DFT results

1. AuMgKTe2 in Cmme, No. 67: r2SCAN+rVV10 shifted to the HSE06 gap refractive index at 589 nm (along a) 2.56, refractive index at 589 nm (along b) 2.73, refractive index at 589 nm (along c) 2.66